DFT results

ordered Cd₀.₅Hg₀.₅Se in P1; GGA-PBEsol; computed HOMO-LUMO gap: 0.000 eV
Ga₅CuTe₈ in C2; GGA-PBEsol; computed HOMO-LUMO gap: 0.076 eV
ordered Sc₀.₂₅In₀.₃₇₅Ga₀.₃₇₅N in P3m1, Cd dopant on a Ga site (CdGa) (site 1 of 3), 1 in 12; HSE06 (remark: doubtful: a missing or small moment may come from starting with too little spin, or none); computed HOMO-LUMO gap: 0.000 eV
SnHgCu₂Te₄ in I4̄2m, Si dopant on a Cu site (SiCu), 1 in 8; HSE06; computed HOMO-LUMO gap: 0.000 eV
ordered In₀.₅Ga₀.₅As₀.₅Sb₀.₅ in Pmn2₁, Ge dopant on a Ga site (GeGa), 1 in 8; rVV10; computed HOMO-LUMO gap: 0.000 eV
BiAgCaSr in F4̄3m; vdW-DF3-opt1; computed HOMO-LUMO gap: 0.097 eV
ordered Ba₀.₅Sr₀.₅SeO₄ in R3̄, N dopant on an O site (NO) (4-fold site), 3.12% N; DD-RSH-CAM; computed HOMO-LUMO gap: 5.684 eV; total spin moment per cell: 1 μ_B; maximum site-projected spin moment: 0.659 μ_B
ordered In₀.₈₇₅Ga₀.₁₂₅Se in P3m1, neutral In monovacancy (VIn) (site 7 of 7), 48-atom cell; HSE06+D3(BJ); computed HOMO-LUMO gap: 0.000 eV
GaIn₄B₂As₇ in Imm2; LDA; computed HOMO-LUMO gap: 0.000 eV
Ge₃Sb₂Se₂Te₄ in Cm; HSE06; computed HOMO-LUMO gap: 0.198 eV; computed widest DOS gap near the Fermi level E_F: 0.209 eV
ordered W₀.₇₅Mo₀.₂₅S₀.₅Te₁.₅ in Pmm2, neutral W monovacancy (VW) (site 3 of 3), 24-atom cell; r2SCAN+rVV10; computed HOMO-LUMO gap: 0.000 eV
ordered Sn₀.₄Ge₀.₆Se₀.₂Te₀.₈ in Cm, neutral Te monovacancy (VTe) (site 2 of 4), 30-atom cell; rev-vdW-DF2; computed HOMO-LUMO gap: 0.033 eV
Cd₂Ba₂Sb₃ in C2/m, Ag dopant on a Cd site (AgCd) (site 1 of 2), 25% Ag; r²SCAN; computed HOMO-LUMO gap: 0.000 eV
Sr2Cu2HfSe5 in C2/m, Co substituting for Cu, 16.7% Co; vdW-DF-cx; computed HOMO-LUMO gap: 0.025 eV
SnGe7 in P-4m2, neutral Ge vacancy (site 2 of 4), 32-atom cell; HSE06; computed HOMO-LUMO gap: 0.000 eV
NiIn₁₅Se₁₆ in P3m1; HISS; computed HOMO-LUMO gap: 0.119 eV; maximum site-projected spin moment: 1.656 μ_B
Al₄Bi₂O₉ in Pbam, Ge dopant on a Bi site (GeBi), 1 in 4; r2SCAN+D3(BJ)-ATM; computed HOMO-LUMO gap: 1.222 eV
AgSbTe₂ in I4₁/amd, Ge dopant on a Sb site (GeSb), 1 in 8; r²SCAN; computed HOMO-LUMO gap: 0.000 eV
GdVO4 in I41/amd, Si substituting for O, 12.5% Si; HSE06; computed HOMO-LUMO gap: 1.632 eV; total spin moment per cell: 16 μ_B; maximum site-projected spin moment: 6.940 μ_B
EuCl2 in Pnma, neutral Cl vacancy (3-fold site), 24-atom cell; HSE06; computed HOMO-LUMO gap: 1.224 eV; total spin moment per cell: 57 μ_B; maximum site-projected spin moment: 6.976 μ_B
ordered Ga₀.₇₅Al₀.₂₅P₀.₇₅Sb₀.₂₅ in Amm2, Ti dopant on an Al site (TiAl), 1 in 4; HSE06; computed HOMO-LUMO gap: 0.976 eV; total spin moment per cell: 1 μ_B; maximum site-projected spin moment: 0.827 μ_B
AgPt₂S₄ in P2/m, Br dopant on a S site (BrS) (next to 2 Ag and 2 Pt), 1 in 16; r²SCAN; computed HOMO-LUMO gap: 0.000 eV
SrSi2-type BaSi₂, Co dopant on a Si site (CoSi), 1 in 32; r²SCAN; computed HOMO-LUMO gap: 0.000 eV
Nb₃Te₅ in P1; HSE06; computed HOMO-LUMO gap: 0.000 eV